Simulation summary

orthorhombic CaRb₂CsCl₅ (space group Immm)
functional: r2SCAN+rVV10
⟨q_Bader⟩(Cs): 0.89 e
⟨q_Bader⟩(Rb): 0.86 e
⟨q_Bader⟩(Ca): 1.57 e
⟨q_Bader⟩(Cl): -0.84 e

orthorhombic In₃AuSr₂ (space group Fmmm)
functional: r²SCAN
⟨q_Bader⟩(Sr): 1.37 e
⟨q_Bader⟩(Au): -1.25 e
⟨q_Bader⟩(In): -0.50 e

hexagonal SnRhCa (space group P-62m)
functional: r²SCAN
⟨q_Bader⟩(Ca): 1.35 e
⟨q_Bader⟩(Rh): -1.28 e
⟨q_Bader⟩(Sn): -0.07 e

monoclinic Ni₅Zn₄Te₃O₁₈ (space group C2/c)
functional: r2SCAN+U
⟨q_Bader⟩(Zn): 1.37 e
⟨q_Bader⟩(Ni): 1.36 e
⟨q_Bader⟩(Te): 3.40 e
⟨q_Bader⟩(O): -1.25 e

monoclinic C₁₂H₉Cl₂CuN₃S (space group Cc)
functional: r2SCAN+rVV10
⟨q_Bader⟩(Cu): 1.02 e
⟨q_Bader⟩(C): 0.20 e
⟨q_Bader⟩(N): -1.33 e
⟨q_Bader⟩(H): 0.14 e
⟨q_Bader⟩(S): 0.60 e
⟨q_Bader⟩(Cl): -0.64 e

Zr6Ru5Pt (space group Immm)
functional: r²SCAN
⟨q_Bader⟩(Zr): 1.57 e
⟨q_Bader⟩(Ru): -1.51 e
⟨q_Bader⟩(Pt): -1.84 e

tetragonal ZnTiZr₂C (space group P4/mmm)
functional: r²SCAN
⟨q_Bader⟩(Zr): 1.39 e
⟨q_Bader⟩(Ti): 1.18 e
⟨q_Bader⟩(Zn): -1.54 e
⟨q_Bader⟩(C): -2.43 e

orthorhombic RhRuNiTa (space group Pmmm)
functional: r²SCAN
⟨q_Bader⟩(Ta): 1.47 e
⟨q_Bader⟩(Ni): -0.23 e
⟨q_Bader⟩(Ru): -0.53 e
⟨q_Bader⟩(Rh): -0.71 e

tetragonal InZn₄Ni₅ (space group P4/mmm)
functional: r²SCAN
⟨q_Bader⟩(Ni): -0.25 e
⟨q_Bader⟩(Zn): 0.23 e
⟨q_Bader⟩(In): 0.35 e

monoclinic AuPd₃Sr₃ (space group C2/m)
functional: r²SCAN
⟨q_Bader⟩(Sr): 1.35 e
⟨q_Bader⟩(Pd): -1.06 e
⟨q_Bader⟩(Au): -0.88 e

orthorhombic CoFeO₅P (space group Pnma)
functional: r2SCAN+U
⟨q_Bader⟩(Co): 1.45 e
⟨q_Bader⟩(Fe): 1.98 e
⟨q_Bader⟩(P): 3.90 e
⟨q_Bader⟩(O): -1.46 e

tetragonal Ag₂BaSiSe₄ (space group I-42m)
functional: r2SCAN+rVV10
⟨q_Bader⟩(Ag): 0.31 e
⟨q_Bader⟩(Ba): 1.49 e
⟨q_Bader⟩(Si): 2.25 e
⟨q_Bader⟩(Se): -1.09 e

HgCd2O3 (space group Imm2)
functional: r²SCAN
⟨q_Bader⟩(Hg): 0.91 e
⟨q_Bader⟩(Cd): 1.22 e
⟨q_Bader⟩(O): -1.12 e

Sc2Ni9Cu (space group P4/mmm)
functional: r²SCAN
⟨q_Bader⟩(Sc): 1.50 e
⟨q_Bader⟩(Ni): -0.34 e
⟨q_Bader⟩(Cu): 0.02 e

(H3O)Br·3H2O (space group P21)
functional: r2SCAN+rVV10
⟨q_Bader⟩(O): -1.24 e
⟨q_Bader⟩(H): 0.63 e
⟨q_Bader⟩(Br): -0.71 e

hexagonal GaNi₃La₂ (space group P6₃/mmc)
functional: r²SCAN
⟨q_Bader⟩(La): 1.43 e
⟨q_Bader⟩(Ni): -0.78 e
⟨q_Bader⟩(Ga): -0.53 e

rhombohedral Sn₂Ag₂Mg₂Ba (space group R-3m)
functional: r²SCAN
⟨q_Bader⟩(Ba): 1.27 e
⟨q_Bader⟩(Mg): 1.53 e
⟨q_Bader⟩(Ag): -0.88 e
⟨q_Bader⟩(Sn): -1.28 e

monoclinic In₂Au₈Mg (space group C2/m)
functional: r²SCAN
⟨q_Bader⟩(Mg): 1.66 e
⟨q_Bader⟩(Au): -0.41 e
⟨q_Bader⟩(In): 0.83 e

triclinic C₁₆H₁₆N₂O₂ (space group P-1)
functional: r2SCAN+rVV10
⟨q_Bader⟩(C): 0.18 e
⟨q_Bader⟩(H): 0.07 e
⟨q_Bader⟩(O): -1.16 e
⟨q_Bader⟩(N): -0.85 e

orthorhombic BaSb₂Xe₅F₂₂ (space group Fmmm)
functional: r²SCAN
⟨q_Bader⟩(Ba): 1.82 e
⟨q_Bader⟩(Sb): 3.41 e
⟨q_Bader⟩(Xe): 1.26 e
⟨q_Bader⟩(F): -0.68 e

orthorhombic Sc₃SeS₂ (space group Immm)
functional: r²SCAN
⟨q_Bader⟩(Sc): 1.61 e
⟨q_Bader⟩(Se): -1.50 e
⟨q_Bader⟩(S): -1.66 e

orthorhombic AlZn₂Ca₈ (space group Immm)
functional: r²SCAN
⟨q_Bader⟩(Ca): 1.12 e
⟨q_Bader⟩(Zn): -2.95 e
⟨q_Bader⟩(Al): -3.03 e

rhombohedral Ga₂CuY (space group R-3m)
functional: r²SCAN
⟨q_Bader⟩(Y): 1.66 e
⟨q_Bader⟩(Cu): -0.47 e
⟨q_Bader⟩(Ga): -0.60 e

monoclinic IrPdBi₂O₈ (space group P2/m)
functional: r²SCAN
⟨q_Bader⟩(Bi): 2.22 e
⟨q_Bader⟩(Pd): 1.43 e
⟨q_Bader⟩(Ir): 2.05 e
⟨q_Bader⟩(O): -0.99 e